Calculated properties

Compound & Space group & Case & Functional & Remark & Result \\
\hline
tetragonal TlPd$_5$Se & #123 & r2SCAN structure & HSE06 + Boltzmann transport with a constant relaxation time & the same calculation in r2SCAN missed its lab check on Hall coefficients for a constant mean free path & ordinary weak-field Hall coefficient at 295 K (negative if electron-like) (field along a) -3.35 ×10⁻¹⁰ m³/C; ordinary weak-field Hall coefficient at 295 K (negative if electron-like) (field along c) -2.32 ×10⁻¹⁰ m³/C; ordinary weak-field Hall coefficient at 295 K (negative if electron-like) (averaged over directions) -3.00 ×10⁻¹⁰ m³/C \\
the gas-phase reaction ReF6 + H2O → ReF5(OH) + HF & - & - & transition-state theory on ωB97M(2)//PBE0-D3(BJ) & not checked against measurements; spin-orbit coupling is treated only roughly; the barrier from the reactants' complex may be much higher & log10 of the rate per molecule in s⁻¹ under 100 Pa of the co-reactant (200 °C) -5.2; log10 of the rate per molecule in s⁻¹ under 100 Pa of the co-reactant (300 °C) -3.8; log10 of the rate per molecule in s⁻¹ under 100 Pa of the co-reactant (400 °C) -2.9 \\
second intermediate in the aqueous cleavage of the Si-Si bond of Si(SiH3)(OH)F-SiH3 (a cluster model of silicon) by F⁻ & - & 3 further explicit waters, etchant at 1 mol/L, associative path; at this point: with the bond broken and a new group on the center & ωB97M-V/SMD//B3LYP-D4 & - & intrinsic atomic orbital charge on the central Si 1.64 e; intrinsic atomic orbital charge on the leaving Si -0.29 e \\
Ca-substituted polar orthorhombic Hf$_{0.5}$Zr$_{0.5}$O$_2$ with Ca on 3.12% of cation sites and 1.56% of the O sites vacant to compensate it & - & (001) film at -2% biaxial strain, one quasi-random Zr16Hf15CaO63 cell, single domain, axis 1 the long one and 3 along the polarization as counted from fluorite & r2SCAN+rVV10 & not checked against measurements & elastic constant C44 91 GPa; elastic constant C55 95 GPa; elastic constant C66 137 GPa \\
monoclinic HZO & #7 & (V$_{\mathrm{Zr}}$ + F$_{\mathrm{O}}$) complex, polar orthorhombic phase, Hf and Zr in alternate (001) planes, charge -1, on the O site with 2 Hf at 2.04 to 2.13 Å and 1 Zr at 2.17 Å & DFT-r2SCAN & such values missed their lab check & initial-state O 1s binding-energy shift from the perfect crystal (one atom 4.3 Å from the defect's centre) -0.10 eV \\
cleavage of the Si–O bond by aqueous HF$_2$⁻ in the Si(OH)$_3$-OSi(OH)$_3$ cluster model of SiO$_2$ & - & 4 further explicit waters, etchant at 1 mol/L, associative path & ωB97M-V/SMD//B3LYP-D4 & this method missed its lab check; the change with temperature is unreliable & Gibbs energy barrier at 80 °C (largest rise from the reactants or any minimum reached first) 46.7 kJ/mol; log10 of the Eyring rate per bond in s⁻¹ (80 °C, 1 mol/L of etchant) 6.0 \\
V_O at the 180° (100) domain wall in orthorhombic Pca2_1 HfO$_2$ & - & with the tetragonal pattern kept and the polar layers in register, charge 0, defect at (0.25, 0.25, 0.25) of the non-polar parent's cell, 4-fold O site, one defect per 51 Å² of wall & PBEsol on r2SCAN+rVV10 geometries & not checked against measurements; the fixed cell favours places midway through a step & binding energy to the wall (positive if they attract) 0.031 eV \\
orthorhombic dimolybdenum carbide & #60 & Mo diffusion via vacancies, self-diffusion, axes a < c < b & optB86b-vdW on r2SCAN geometries & not checked against measurements; activation energies built on it missed their lab check & migration barrier (within the (010) plane) 2.49 eV; upper bound on the migration barrier (in all three dimensions) 2.57 eV \\
Ti solute at the Σ13(320)[001] symmetric tilt grain boundary of fcc Cu & - & substituting for Cu, 4.34 solute atoms per nm² & r2SCAN + Landauer transport & this method missed its lab check on pure metals' clean boundaries; may not be converged & specific resistance added to the clean boundary's 0.557 fΩ m²; specific resistance 0.674 fΩ m²; mean electron reflection probability 44.0 %; Landauer conductance per area 0.6526 ×10¹⁵ S/m² \\
bixbyite indium oxide & #206 & Ir$_{\mathrm{In}}$ center, charge 0, on the In site with 6 O at 2.18 Å, atom: In with 6 O at 2.14 to 2.22 Å, 3.3 Å from the defect & PBEsol ΔSCF on r2SCAN geometries & such values missed their lab check, which had only other elements & core-level In 3d binding-energy shift (relative to the same site in the perfect crystal) -0.15 eV; core-level In 3d binding-energy shift (relative to the mean over In's sites in the perfect crystal) -0.14 eV \\
the reaction (CH3)3CNH* → (CH3)3CN* + H* on Si-terminated Mo5Si3(110) & - & - & rev-vdW-DF2 & not checked against measurements & reaction energy (each species adsorbed separately) -0.33 eV \\
amorphous indium gallium zinc oxide with an atomic ratio of In:Ga:Zn = 1:4:1 & - & Ga atom (bonded to 4 O; to 5 O without the defect; 2.73 Å from the defect) at interstitial H (charge +1; as a hydroxyl; nearest metals Ga at 2.5 Å, Ga at 2.5 Å, Ga at 2.7 Å, Ga at 2.7 Å and Ga at 2.8 Å) & HSE06 on r2SCAN geometries & such values missed their lab check; a learned potential made the glass & quadrupole coupling C_Q of ⁷¹Ga 21.8 MHz \\